[GGA-PBEsol] YPd3Au4 in Immm, #71, (100) face, 5.9-Å-thick slab: surface energy γ = 1.54 J/m2
[PET-MAD-S 1.6 (machine-learned potential)] K2AlF6 in P-3m1, (10-10) surface, 9.7 Å film: surface energy γ = 0.31 J/m2